Computed values

| crystal | space group | case | functional | remark | result |
|---|---|---|---|---|---|
| (10-10)-oriented Ca2Au6Sb surface | P-3m1, trigonal | film 16.5 angstroms in thickness | r2SCAN+rVV10 | doubtful: it includes the strain energy of another functional's geometry | surface energy γ 1.08 J/m² |
| ScPd9Ag2 | P4/mmm, tetragonal | gold substitutional on silver (Au_{Ag}), 1-in-8 replacement | HSE06 | doubtful: it includes the strain energy of another functional's geometry | substitutional energy -0.12 eV |
| 1T-PdSe2 | P-3m1 | Pt substituting for Pd, 1 in 9 | r2SCAN+rVV10 | - | substitutional energy -0.34 eV |
| TiNbMo6 | P4/mmm, tetragonal | manganese substitutional on molybdenum (Mn_{Mo}) (site 2 of 3), 1-in-24 replacement | GAM | - | substitutional energy 1.18 eV |
| (11-20)-oriented Zr3VIn2C2 surface | P3m1, trigonal | film 8.1 angstroms in thickness | r2SCAN+D3(BJ)-ATM | - | calculated bandgap 0.00 eV |
| barium bismuth oxyborate | P-1, triclinic | neutral vacant boron site (Va_{B}), 28-atom supercell | PBEsol+D3(BJ) | doubtful | calculated max. energy gap near EF 1.374 eV |
| GaAlSeS | P3m1, trigonal | 2D sheet, 2-layer slab | LDA | - | electron effective mass 0.54 m_0 |
| RbAg2Cl3 | - | slab model of the (010) surface, with a thickness of about 8 Å, orientation given in the ordered crystal's own axes | SCAN+rVV10 | - | IP 5.80 eV |
| kotulskite (PdTe) | P63/mmc | (10-10) surface, 3.6 Å film | r2SCAN+rVV10 | - | work function φ 4.85 eV |
| MgNi3 | P63/mmc | - | HSE06 | - | electronic density of states near the Fermi level (within about 0.2 eV) 0.348 states/eV per atom; spin polarization P close to the Fermi level -50.60 %; largest local magnetic moment (spin contribution) 0.641 μB |
| Ta6VMo5C2N6 | Cm | far pair | r2SCAN | doubtful: the reference from which the result counts may be unsound | defect–defect interaction energy (negative if attractive) 0.049 eV |
| (100)-oriented BeZn4S5 surface | I-4m2, tetragonal | film 3.7 angstroms in thickness | PBEsol | - | IP 6.02 eV |